Calculated properties

hydroxylated anatase TiO₂(001) at a terminal OH coverage of 4.7 nm⁻², surface O atom (bonded to Ti, and to Al of the adsorbate; 0.2 Å below the adsorbate-free surface's top heavy atom) beside the adsorbed product of the step O-H* + AlCl3 → O-AlCl2* + HCl, surface concentration Γ = 0.78 nm⁻² by r²SCAN on r²SCAN+rVV10 geometries (remark: the real surface's full reconstruction is left out; the product may have lower forms) => Bader charge of O (ground state) -1.27 e, Bader charge of O (with the core hole, counting its charge) -0.77 e
GaN (0001̄) face covered with adsorbed hydrogen, reaction NH2(g) + H* → NH3(g) (abstraction by a radical) at a surface N atom, θ_H = 0.75 ML, cell area 1.05 nm² by HSE06-D3(BJ)//r²SCAN+rVV10 (remark: r2SCAN+rVV10 missed its lab check on barriers) => activation barrier (from the adsorbed state) 0.52 eV, transition-state energy (relative to the separated reactants) 0.04 eV, reverse barrier (from the adsorbed products) 0.52 eV, overall barrier (largest rise from any state to a later one, desorption included) 0.52 eV